Calculated properties

crystal	symmetry	functional	lowest optical phonon at the zone centre (negative if imaginary) [cm⁻¹]
trigonal Sn₂CuPd₂Au	P3̄m1, trigonal	DFT (PBEsol)	25.71